Calculated properties

SiO$_{2}$ in No. 152, α-quartz structure, in tension along [10-11], other stresses relaxed
functional: r²SCAN
remark: the indices depend on the axes' setting, which may be turned 180° about c from the usual one
bond distance r_Si–O (bond with the largest elongation, ε$_{tensile}$ = 25%): 1.766 Å
bond distance r_Si–O (bond with the largest elongation, ε$_{tensile}$ = 27.5%): 1.806 Å
bond distance r_Si–O (bond with the largest elongation, ε$_{tensile}$ = 30%): 1.848 Å
bond distance r_Si–O (bond with the largest elongation, ε$_{tensile}$ = 32.5%): 1.920 Å
bond distance r_Si–O (bond with the largest elongation, ε$_{tensile}$ = 35%): 1.991 Å
bond distance r_Si–O (bond with the largest elongation, ε$_{tensile}$ = 37.5%): 2.086 Å